Calculated properties

Formula & Space group & Theory & Calculated smallest direct gap [eV] \\
\hline
trigonal SrInAlF₆ & P312 & PBEsol & 4.186 \\
tetragonal ordered In₀.₂₅Ga₀.₅Al₀.₂₅Sb & I4̄ & LDA & 0.375 \\